First-principles data

## amorphous InGaZnO4 cooled from the melt at 270 K/ps, O atom (bonded to 2 In, 1 Ga and 1 Zn; 3.06 Å from the defect) at an O vacancy holding one H (charge -1; as H on metal; the missing O was bonded to 2 In and 2 Ga; nearest metals Ga at 2.1 Å, In at 2.4 Å, Ga at 2.4 Å, In at 2.8 Å and In at 3.2 Å)
LAK on r2SCAN geometries results
remark: such values missed their lab check; a learned potential made the glass; it may ionize in a larger cell; metals trap two of the electrons, and in HSE06 such forms are almost never as stable as charge +1; includes a lasting rearrangement of the glass
NQCC C_Q for ¹⁷O: -1.70 MHz